{"compound": "2H-MoSe2", "space_group": "P63/mmc", "system": "Cd on Mo's site", "method": "DD-RSH-CAM", "d_min(Cd–Se), q = +1 [Å]": 2.69, "off-centre displacement of the Cd atom at charge +1 [Å]": 0.18, "d_min(Cd–Se), q = 0 [Å]": 2.70, "off-centre displacement of the Cd atom at charge 0 [Å]": 0.17, "d_min(Cd–Se), q = -1 [Å]": 2.69, "off-centre displacement of the Cd atom at charge -1 [Å]": 0.09}
{"compound": "monoclinic arsenic selenide", "space_group": "P21/c", "system": "substitutional Cd impurity at the As site, on the 4e site with 3 Se neighbours at a mean 2.42 Å", "method": "r2SCAN+rVV10", "d_min(Cd–Se), q = +3 [Å]": 2.65, "off-centre displacement of the Cd atom at charge +3 [Å]": 2.30, "d_min(Cd–Se), q = +1 [Å]": 2.63, "off-centre displacement of the Cd atom at charge +1 [Å]": 1.38, "d_min(Cd–Se), q = -1 [Å]": 2.61, "off-centre displacement of the Cd atom at charge -1 [Å]": 0.27}